Task: estimate the r2SCAN+rVV10 result for a surface Ga atom (bonded to 3 O, and to N of the adsorbate; 1.5 Å below the adsorbate-free surface's top heavy atom) beside the adsorbed product of the step O-SnMe(NMe2)2* + H2O → O-SnMe(NMe2)(OH)* + HNMe2 (earlier: SnMe(NMe2)3 binds at O-H and loses NMe2 as HNMe2) on amorphous InGaZnO4 with 6.9 OH per nm² (coverage 0.86 per nm²) (remark: one small patch, and a learned potential made the glass; the surface is metastable, as it has a lower form; the product may have lower forms).
Answer: shortest Ga–O bond length 1.82 angstrom, max. Ga-O bond distance 1.90 angstrom and d(Ga–N_ads) 2.00 angstrom